Simulation summary

Formula; Symmetry; Case; Theory; Remark; Result
amorphous In-Ga-Zn-O (In:Ga:Zn = 5:1:6); -; "O atom (bonded to 2 In, 1 Ga and 1 Zn; to 1 In, 1 Ga and 1 Zn without the defect; 3.23 Å from the defect) at interstitial H (charge -1; as a hydroxyl; nearest metals In at 2.6 Å, In at 2.6 Å, In at 2.6 Å, Ga at 2.7 Å and Zn at 2.9 Å)"; r²SCAN; "such values missed their lab check; a learned potential made the glass; it may ionize in a larger cell; metals trap two of the electrons, and in HSE06 such forms are almost never as stable as charge +1; includes a lasting rearrangement of the glass"; "C_Q(¹⁷O) 2.39 MHz; quadrupolar asymmetry 0.62"
gaseous LaH(tBu)2; -; name: bis(tert-butyl)hydridolanthanum; ωB97M-V//ωB97X-D3(BJ); -; "C 2p weight in the hole orbital created by vertical ionization 58 %; H 1s weight in the hole orbital created by vertical ionization 17 %; La 5d weight in the hole orbital created by vertical ionization 16 %; RMS radius of the vertically ionized orbital 2.0 Å"
reaction Ni(CH2CHCH2)(Cp)* → Ni(Cp)* + CH2CHCH2* on Si-terminated NiSi2(111) precovered with 5.2 CH3 per nm²; -; periodic surface cell of 1.15 square nanometres; rev-vdW-DF2; "this method missed its lab check on clean surfaces' barriers; DFT didn't follow the whole path"; "intrinsic activation energy of the surface step, from the adsorbed reactant 0.57 eV; TS energy vs. gas-phase reactant -0.15 eV; transition-state energy relative to that on the clean surface, both referenced to the gas phase 1.26 eV"
SiC; P63mc; Al on Si's site at the C core of the Frank partial of vacancy type, 4H polytype, Burgers vector 1/4[0001], line along ⟨11-20⟩, fault plane (0001), lowest core structure found, one defect per 12.3 Å of line; dielectric-dependent r2SCAN hybrid on r2SCAN geometries; the same calculation in r2SCAN missed its lab check in Si; defect–dislocation interaction energy at defect charge q = -1, with attraction counted as positive 0.84 eV
ordered Hf0.5Zr0.5O2; Pc; Sr-for-Hf substitution, polar orthorhombic phase, Hf and Zr in alternate (001) planes, charge -1, spin 1/2, about C1 symmetry, nucleus: Zr with 7 O at 2.01 to 2.35 Å, 2.1 Å from the atom with the most spin; PBEsol on HSE06 geometries; "this charge is never the stable one; the isotropic part lacks core polarization"; ⁹¹Zr dipolar hyperfine term T (A∥ = a_iso + 2T) 0.62 MHz
SiO2 layer on the 4H-SiC(11-20) surface; -; "C atom (bonded to 3 Si at 1.77 to 1.78 Å; 2.1 Å from the defect's centre; 2.0 Å into the 4H-SiC from the interface) at a Si vacancy (charge -3; spin moment 1 μB; 3.8 Å into the 4H-SiC from the interface) in a stack"; HSE; one small model of the interface; ground-state C partial charge from intrinsic atomic orbitals -1.21 e
intermediate in the gas-phase ligand-exchange reaction ZrHCl3 + BH3 → ZrH2Cl2 + BH2Cl; -; total spin 0, having both the existing and the new bonds; r2SCAN-D4//ωB97X-D3(BJ); not checked against measurements; enthalpy at 298 K with respect to the infinitely separated reactants -94.5 kJ mol⁻¹
the reaction CH3OH* → CH2OH* + H* on Mo(321) precovered with 1.2 PhEt per nm²; -; 1.67 nm² cell, PhEt: ethylbenzene; RPBE//rev-vdW-DF2; any barrier to entering the layer is left out; TS energy vs. gas-phase reactant 0.63 eV
pristine ruthenium (0001) substrate; -; N atom (bonded to C and Mo, and to Ru of the surface) of intact adsorbed Mo(NtBu)2(NMe2)2, surface concentration Γ = 0.63 nm⁻²; r2SCAN ΔSCF on r2SCAN+rVV10 geometries; "its lab check passed, but had no case like this; partly dissociated, with a bond stretched by over 18%"; N 1s BE (vs. EF, one-point calibration to experiment) 397.00 eV
m-hafnium dioxide; -; Mg–Cu complex (Mg_{Hf}–Cu_{i}), charge +1, atom: O with 1 Cu at 1.82 Å, 2 Hf at 2.16 to 2.23 Å and 1 Mg at 2.24 Å, 1.8 Å from the defect; r2SCAN ΔSCF; such values missed their lab check; initial-state component of the oxygen 1s XPS chemical shift, referenced to the same crystallographic site in the defect-free host 1.23 eV
baddeleyite (zirconium oxide); -; As-for-O substitution, 4e Wyckoff site with mixed coordination by zirconium (3) and oxygen (1), ⟨d⟩ = 2.21 Å over all neighbours; DD-RSH-CAM; -; "As–O nearest-neighbour bond length for charge +7 1.73 Å; off-centre displacement of the As atom at charge +7 1.78 Å"
zinc-blende gallium(III) phosphide; -; Ga-site vacancy, total spin moment of 3 μB in the 0 charge state and 2 μB in the -1 charge state; DD-r2SCAN; "the spin is unsure; such values missed their lab check"; "Eem for electron capture at q = 0 (vertical, if radiative) 1.48 eV; vertical optical transition energy for electron ionization at q = -1 2.01 eV; vertical emission energy for radiative hole capture at charge state -1 0.35 eV; Franck-Condon photoionization energy for hole release from charge 0 0.87 eV"
alpha-Al2O3; R-3c; Tc on Al's site, charge +3, spin 1/2, about C1 symmetry, nucleus: O with 1 Tc at 1.85 Å and 3 Al at 1.93 to 2.13 Å, 1.85 Å from the atom with the most spin; HSE; -; "¹⁷O A_iso -6.46 MHz; ¹⁷O dipolar hyperfine coupling T (A∥ = a_iso + 2T) -19.2 MHz; site spin magnetisation (Voronoi-cell integration) 0.102 electrons; spin-up minus spin-down s occupation in the atom's PAW sphere 0.001 electrons; Np↑ − Np↓ in the atom's PAW sphere 0.075 electrons"
aqueous-phase [Rh(NH3)(H2O)5]3+; -; geometry: octahedral, multiplicity: 1; B3LYP-D4/C-PCM with no outer waters; -; largest harmonic wavenumber 3777 cm^-1
I-substituted In2O3 (Ia-3, 2.08% of O atoms replaced, dopant density 9.5×10²⁰ cm⁻³); -; periodic dopants in the neutral charge state, lattice vectors of the r2SCAN-relaxed undoped host, spin-orbit effects omitted; HSE06 on r2SCAN geometries; not checked against measurements; "shift of the valence band maximum on doping, referenced to the host atomic cores -0.047 eV; spectral weight retained by the valence band edge 92 %; percentage contribution of iodine to the valence band maximum (VBM) 3.4 %; shift of the conduction band minimum on doping, referenced to the host atomic cores -0.077 eV; Bloch character retained by the conduction band edge 96 %; percentage contribution of iodine to the conduction band minimum (CBM) 1.5 %"
copper (Cu); Fm-3m; substitutional-interstitial Rh-H pair (Rh on the Cu site), periodic simulation cell of 108 sites; RPBE on rescaled r2SCAN geometries; not checked against measurements; binding energy (most stable structure identified, positive for attraction and negative for repulsion) 0.251 eV
amorphous In-Ga-Zn-O (In:Ga:Zn = 10:1:1); -; O atom (bonded to 3 In and 1 Ga at 1.99 to 2.48 Å), defect-free, melt-quenched sample 6; HSE06 on r2SCAN geometries; "such values missed their lab check; a learned potential made the glass; the sign means little, as η is near 1"; C_Q(¹⁷O) -3.15 MHz
α-cristobalite SiO2(101) with 4.9 Q³ silanols/nm²; -; "surface O atom (bonded to Si, and to Fe of the adsorbate; 0.3 Å below the adsorbate-free surface's top heavy atom) beside the adsorbed product of the step O-Fe(C5H5)* + H2O → O-Fe(OH)* + CpH (earlier: FeCp2 binds at O-H and loses Cp as CpH), surface concentration Γ = 0.61 nm⁻²"; r2SCAN ΔSCF on r2SCAN+rVV10 geometries; "its lab check passed, but had no case like this; the product may have lower forms"; ΔBE_initial(O 1s) vs. substrate peak -1.21 eV
fragmentation of surface-bound Mo(NH3)(CO)6 into surface-bound Mo(NH3)(CO)5 and CO on the (001) face of beta-Mo2N terminated by molybdenum and nitrogen; -; -; RPBE//rev-vdW-DF2; "the path may rise further; only an estimate, as no saddle converged"; intrinsic activation energy of the surface step, from the adsorbed reactant 0.00 eV
bare Ti(0001); -; ordered monolayer of the phosphonic acid C4H11O3P (R-PO(OH)2 → RPO3H* + ½ H2, R = butyl); rev-vdW-DF2; "not checked against measurements; r2SCAN+rVV10's magnetism here may be an artefact; a small difference, which magnifies errors; at one density or more, without spin, though the layer may be magnetic; at one density or more, a packing that reacted further is lower, so the layer may not last"; ΔE per added molecule (3.37 → 3.85 molecules/nm², ΔE < 0 favorable) -3.5 eV
monolayer H-MoTe2 on a polar monolayer of α-In2Se3-type Ga2S3; -; 1×1 on 1×1 cells, the polar layer strained to fit, the polar layer's dipole towards H-MoTe2, which lies on its fourfold side; optB86b-vdW; "not checked against measurements; sensitive to the choice of valence shells"; "Eb 22.19 meV/Å^2; interlayer distance between facing atomic planes 3.300 Å"
monoclinic gallia; -; Al–Mg complex (Al_{Ga}–Mg_{Ga}), charge 0, spin 1/2, on the Ga site with 6 O at a mean 2.00 Å and the Ga site with 6 O at a mean 2.00 Å, about C1 symmetry, nucleus: O with 1 Ga at 1.93 Å, 1 Al at 2.00 Å and 1 Mg at 2.17 Å, with the most spin; HSE; -; "principal component of A(¹⁷O) with the smallest absolute value 73.7 MHz; oxygen-17 hyperfine interaction tensor eigenvalue with the middle absolute value 76.0 MHz; ¹⁷O principal hyperfine coupling constant (largest in magnitude) -307 MHz; core contribution to the ¹⁷O Fermi contact term 108 MHz"
amorphous form of ZrF4; -; reaction Zr(py)2* + 4 F* → Zr vacancy + ZrF4(py)2(g) (py = pyridine) at a top Zr atom (originally bonded to 6 F), in-plane supercell area: 1.39 nm2; ωB97M-V//r2SCAN+rVV10; "not checked against measurements; one site of one small amorphous model"; ΔE_des of the etch product 3.97 eV
aqueous conversion of [MoO(C2H6O7P2)(OH)(H2O)2] (distorted octahedral, doublet, ligand bound by 2 phosphoryl O, protonated at alcohol O and phosphoryl O ×2) to [MoO(C2H6O7P2)(OH)(H2O)] (trigonal bipyramidal, doublet, ligand bound by 2 phosphoryl O, protonated at alcohol O and phosphoryl O ×2); -; "balanced by liquid water; ligand, in any protonation state: 1-hydroxyethane-1,1-diphosphonate"; ωB97M-V/SMD//B3LYP-D4 with no outer waters; not checked against measurements; ΔG°(25 °C) -9.7 kJ mol⁻¹